First-principles data

CsRbK2Au2Sb2 (space group Pm), under biaxial strain of -1.5% in the (001) plane, other dimensions fixed
functional: PBE0
calculated smallest direct gap: 2.283 eV

Hf3ZrIr4As4 (space group P-43m)
functional: BEEF-vdW
transverse speed of sound in a polycrystal: 2.154 km/s
elastic Debye temperature: 267.9 K